DFT (r2SCAN) gives GaAu5Mg (space group P4/mmm) a reflectance (450 nm) of 65 %, a reflectance (550 nm) of 79 %, a reflectance (633 nm) of 82 % and a reflectance (650 nm) of 82 %.
DFT (r2SCAN) gives Ru3NiAs8 (space group P2/m) a reflectance (450 nm) of 47 %, a reflectance (550 nm) of 46 %, a reflectance (633 nm) of 45 % and a reflectance (650 nm) of 44 %.
r2SCAN+rVV10 gives BiGa4As3 (space group P-43m) a reflectance (450 nm) of 40 %, a reflectance (550 nm) of 39 %, a reflectance (633 nm) of 40 % and a reflectance (650 nm) of 41 %.
r2SCAN+rVV10 predicts that zirconium triiodide (space group P6_3/mcm) has a reflectance (450 nm) of 24 %, a reflectance (550 nm) of 18 %, a reflectance (633 nm) of 15 % and a reflectance (650 nm) of 14 %.
DFT (r2SCAN) predicts that NbTiB4 (space group P6/mmm) has a reflectance (450 nm) of 48 %, a reflectance (550 nm) of 48 %, a reflectance (633 nm) of 58 % and a reflectance (650 nm) of 59 %.
DFT (r2SCAN) gives ZnPd2Ba2 (space group C2/c) a reflectance (450 nm) of 43 %, a reflectance (550 nm) of 45 %, a reflectance (633 nm) of 52 % and a reflectance (650 nm) of 53 %.
DFT (r2SCAN) predicts that Ca3Ag3Sb2As (space group P-62m) has a reflectance (450 nm) of 48 %, a reflectance (550 nm) of 46 %, a reflectance (633 nm) of 40 % and a reflectance (650 nm) of 40 %.
DFT (r2SCAN) gives Al2Au7Cu2 (space group C2/m) a reflectance (450 nm) of 52 %, a reflectance (550 nm) of 63 %, a reflectance (633 nm) of 76 % and a reflectance (650 nm) of 77 %.